DFT results

compound; system; functional; remark; log10 of the rate constant of crossing the barrier in s⁻¹ (100 °C); log10 of the rate constant of crossing the barrier in s⁻¹ (200 °C); log10 of the rate constant of crossing the barrier in s⁻¹ (300 °C); log10 of the rate constant of crossing the barrier in s⁻¹ (400 °C)
amorphous SiO₂ surface with an OH density of 4.1 nm⁻²; "reaction O-H* + O-NbF4* → (O)2NbF3* + HF (later ligand exchange; following O-H* + NbF5 → O-NbF4* + HF; the grafted Nb is bonded to one O and one OH of the surface), surface cell area 1.45 nm²"; transition-state theory on rev-vdW-DF2//r²SCAN+rVV10; "r2SCAN+rVV10 missed its lab check on barriers; a lower path may exist; one patch of a glass that a learned potential made; the products lie above the transition state; the saddle may be that of another motion"; -1.4; 1.8; 3.9; 5.4